Computed values

At the ωB97X-D3(BJ) level, the ligand redistribution TiF₄(g) + AlCl₃(g) → TiClF₃(g) + AlCl₂F(g) shows a bond length r(Ti–F) (reactant 1, reacting bond) of 1.74 Å, a Mayer bond order of the first reactant's reacting titanium–fluorine bond of 0.98, a first reactant's Hirshfeld charge on titanium of 0.84 e, a separation between the Al and Cl atoms of the second reactant's reacting bond of 2.07 Å, a MBO of the reacting Al–Cl bond in reactant 2 of 1.27 and a charge on the aluminum centre in the second reactant by Hirshfeld partitioning of 0.54 e.
According to ωB97X-D3(BJ), gaseous TiF2⁻ (doublet, anion of: titanium difluoride) has a centre-to-ligand Ti–F distance of 1.857 Å and an angle F-Ti-F of 178 deg.
According to ωB97X-D3(BJ), gaseous TiF(NH3) (name: amminefluorotitanium) (remark: a ground state's spin is unsure) has a d(Ti–F) of 1.850 Å, a d(Ti–N) of 2.290 Å and a ∠F–Ti–N of 179 deg.